{"formula": "WC", "sg": "P-6m2", "case": "unsupported (11-20) film with a thickness of 3.06 nm, made, 21-monolayer film, J ∥ [0001], 300 K", "xc": "r2SCAN", "remark": "not checked against measurements; magnetic here, unlike the bulk, perhaps spuriously; functionals differ widely on its moments", "ballistic conductance normalised to width [G₀/nm]": 11.3, "Sharvin conductance per unit area [×10¹⁵ S/m²]": 0.286, "(G_bal/A)/(G_bal/A)_bulk": 1.29, "(σ/τ)/(σ/τ)_bulk at equal constant τ": 1.07, "majority-spin fraction of the ballistic conductance [%]": 58}
{"formula": "OH⁻-mediated Si–N bond breaking in the Si(OH)3-NHSiH3 cluster model of silicon nitride in water", "case": "A-type (associative) path, +1 explicit H2O, 1 M etchant", "xc": "LC-ωPBE-D3(BJ)/SMD//B3LYP-D4", "remark": "this method missed its lab check; the change with temperature is unreliable; with so few waters the barrier may be far off; ωB97M-V's Si-N barriers are far below those from measured etch rates", "log10 of the Eyring rate constant per bond (s⁻¹) at 80 °C and 1 M etchant": 4.9}
{"formula": "m-HfO2", "case": "Mg dopant on a Hf site adjacent to a C dopant on an O site (Mg_Hf–C_O), charge state -1, total spin 1/2, O site with CN = 3 (avg. O–Hf 2.08 Å), point group ≈ C1", "xc": "DD-PBE0 on HSE06 geometries", "remark": "this charge is never the stable one", "total spin population on the C atoms [electrons]": 0.64, "total spin population on the Hf atoms [electrons]": 0.10, "total spin population on the Mg atoms [electrons]": 0.01, "total spin population on the O atoms [electrons]": 0.25}
{"formula": "rutile GeO2", "case": "Cu dopant on a Ge site (Cu_Ge), charge +1, spin 2, about C2v symmetry, nucleus: O with 3 Ge at 1.89 to 1.90 Å, 3.43 Å from the atom with the most spin, mean of 4 alike", "xc": "r2SCAN on HSE06 geometries", "remark": "not a gapped ground state in this method; in a test radical the isotropic part was over 25% off the all-electron value", "a_iso(¹⁷O) [MHz]": -1.03, "¹⁷O anisotropic hfi parameter (A∥ − a)/2 [MHz]": -1.93}
{"formula": "gas-phase ion-pair formation e⁻ + SiBr(NMe2) → SiBr⁻ + NMe2⁺ (rearranged) + e⁻", "xc": "ωB97M-V//ωB97X-D3(BJ)", "remark": "not checked against measurements", "thermochemical threshold at 0 K [eV]": 8.55}
{"formula": "the reaction SiCl4* → SiCl3* + Cl* on Si-terminated C54-TiSi2(111) precovered with 10.3 Cl per nm²", "case": "1.36 nm² cell", "xc": "harmonic transition-state theory on r2SCAN+rVV10//rev-vdW-DF2", "remark": "the same calculation in rev-vdW-DF2 missed its lab check on clean surfaces' barriers; the layer has a lower arrangement that the search missed; the barrier may be too high, as the path starts above the reactants' lowest state; the surface itself rearranges; counts from the reactant's rearranged layer; the top may be too high, as its layer is in a higher form than the reactant's; may include a further rebuilding of the surface; the barrier may be too low, as DFT didn't follow the whole path; may be too fast, as any rise to the separated fragments isn't counted", "log10 of the unblocked reaction probability per gas-surface encounter at 300 °C (no blocking by the layer)": -19.9}
{"formula": "rearranged amorphous Si3N4 with NH2 and NH groups", "case": "one impact of a neutral 5 eV O atom, normal incidence, impact parameters 1.12 Å to N (4.2 Å deep) and 0.41 Å to Si (5.2 Å deep), slab at 0 K, depth measured from the topmost host atom, positive inward", "xc": "r2SCAN molecular dynamics", "remark": "the total energy wasn't well conserved; one trajectory, not a mean; a learned potential made the glass", "E_kin,proj(t = 48.8 fs) [eV]": 5.71, "E_kin,proj(t = 56.3 fs) [eV]": 5.12, "E_kin,proj(t = 63.2 fs) [eV]": 2.53, "E_kin,proj(t = 67.4 fs) [eV]": 2.07, "E_kin,proj(t = 121.4 fs) [eV]": 0.01, "E_kin,proj(t = 193.4 fs) [eV]": 0.10}
{"formula": "amorphous oxide of In and Zn in the atomic ratio 1:3", "case": "In atom (bonded to 6 O; 2.93 Å from the defect) at interstitial H (charge -1; as H on metal; nearest metals Zn at 1.6 Å, Zn at 1.7 Å, Zn at 2.7 Å, In at 2.9 Å and Zn at 3.2 Å)", "xc": "r2SCAN", "remark": "such values missed their lab check, which had only other elements; a learned potential made the glass; usually not the lowest form at this charge; includes a lasting rearrangement of the glass", "¹¹⁵In quadrupolar coupling constant C_Q [MHz]": -259, "η (EFG)": 0.17}